| compound | case | functional | remark | energy per atom relative to the bulk metal [eV] | energy to split into adsorbed clusters of 3 and 2 atoms [eV] |
|---|---|---|---|---|---|
| supported Pt_5 cluster on NH2- and NH-covered β-Si3N4(10-10) (4.5 and 4.5 per nm², respectively) | lowest-energy structure found, unreacted with the surface | rev-vdW-DF2 | the same calculation in r2SCAN+rVV10 missed its lab check; may include a change of the surface itself; a lower flat form between the capping groups may have been missed; the flat form isn't level | 1.71 | 2.41 |